Simulation summary

Task: estimate the sX-LDA result for the (010) surface of InGaAsSb (Cm) (6.5 Å film).
Answer: theoretical band gap 0.54 eV

Q: What does GGA-PBEsol give for orthorhombic AuB2SiV4 (Amm2)?
A: The theoretical band gap is 0.00 eV.

Q: What does AM05 give for tetragonal AlAu2CaGa(100) (I-4m2) (film 6.2 angstroms in thickness)?
A: The theoretical band gap is 0.00 eV.

Q: What does HSE give for rhombohedral SSe3TeZn5(11-20) (R3m) (film 8.0 angstroms in thickness)?
A: The theoretical band gap is 2.73 eV.